DFT results

N12 run on LaY2Cu3O6 in C2/m (remark: doubtful: it includes the strain energy of another functional's geometry) finished: energy of mixing from LaCuO2 and YCuO2 in the R-3m structure = 9.421 meV/atom